{"compound": "CaCu3Fe2Sb2O12", "space_group": "Pn-3", "method": "r2SCAN+rVV10, calibrated", "isomer shift of ¹²¹Sb [mm/s]": 7.95}
{"compound": "Sr3CoSb2O9", "space_group": "C2/m", "method": "r2SCAN+rVV10, calibrated", "isomer shift of ¹²¹Sb [mm/s]": 7.93}
{"compound": "FeTiSbO6", "space_group": "P4_2nm", "method": "r2SCAN+rVV10, calibrated", "isomer shift of ¹²¹Sb [mm/s]": 8.25}
{"compound": "arsenopyrite-type rhodium diantimonide", "method": "r2SCAN, calibrated", "isomer shift of ¹²¹Sb [mm/s]": -0.32}